First-principles data

| Formula | Space group | System | Theory | Remark | Result |
|---|---|---|---|---|---|
| clean (0001) surface of ruthenium | - | reaction Mo(cht)(CO)3 → Mo(cht)(CO)2* + CO* (Mo(cht)(CO)3 = tricarbonyl(cycloheptatriene)molybdenum), 1.01 nm² surface unit cell | optB88-vdW//r2SCAN+rVV10 | r2SCAN+rVV10 missed its lab check on barriers; a higher saddle may lie on the way; a lower path may exist | E_TS relative to the separated reactants -3.54 eV |
| diffusion of the Al self-interstitial along the coincidence interface of Al3Sc(111) with two sheets of graphene | - | 3:16 interface supercell, layers twisted by 30°, graphene lattice strained 1.8% and 1.8% | RPBE+D4 | the same calculation in r2SCAN missed its lab check; an idealized interface; its dispersion energy is unsure | activation energy for migration along [101̄] 0.42 eV; activation energy for migration along [1̄21̄] 0.42 eV; lowest-direction migration energy relative to bulk 0.37 eV; migration barrier in the easiest direction minus the bulk's, plus the segregation energy -2.34 eV |
| bare Mo(110) | - | reaction [C5H7O2]* + Mo(C6H6)2 → [C5H7O2]Mo(C6H6)* + C6H6 at a full inhibitor layer of acetylacetone (enol) (bound by Hacac → C5H7O2* + ½ H2; 3.3 per nm²), less one molecule per cell,, 1.54 nm² cell | optB88-vdW//r2SCAN+rVV10 | not checked against measurements; a structure isn't fully relaxed; other bonds change too | ΔE, separated reactants → separated products -1.79 eV |
| YAG (Y3Al5O12) | Ia-3d | Ru on Y's site | HSE06 | a charge may not be stable; the carriers may be the host's own | minimum stable charge state -3 e |